r2SCAN+rVV10 run on Mg3GeTe (P4/nmm) finished: theoretical band-gap energy = 1.1 eV
DD-RSH-CAM with spin-orbit coupling run on Cu6P2Se5S3 (Pm) finished: theoretical smallest vertical gap relative to the band gap Eg, both from DD-RSH-CAM = 0.10 eV
r2SCAN run on kyawthuite (bismuth antimonate) finished: E_f = -1.5 eV atom⁻¹
r2SCAN run on RuO2 (P42/mnm) finished: largest atomic magnetic moment = 0.75 Bohr magnetons, magnetic polarization J = 0.00 T, modulus of the electron spin polarization P(EF) = 0.00 %, energetic preference for ferromagnetism over the lowest-lying alternative ordering = -30.5 meV per magnetic atom